DFT results

Calculations on the reaction MoCp(CO)2(NO)* → Mo(CO)2(NO)* + (Cp)* on Mo(321) precovered with 10.8 NH per nm² (1.67 nm² surface supercell) with RPBE//rev-vdW-DF2 (remark: the barrier may be far too high, as the path may not begin at the reactant's lowest pose; only an estimate, as no saddle converged; it binds differently on the clean surface; the clean surface's value is doubtful) yield an ETS(covered) − ETS(clean), both relative to the gas phase of 4.96 eV.
Calculations on the reaction HCHO* → CH2* + O* on Ru(0001) precovered with 1.3 dmpd per nm² (1.59 nm² cell, dmpd: 2,4-dimethylpentadienyl) with optB88-vdW//rev-vdW-DF2 (remark: the same calculation in rev-vdW-DF2 missed its lab check on clean surfaces' barriers; the clean surface's cell may differ in width) yield an ETS(covered) − ETS(clean), both relative to the gas phase of 0.14 eV.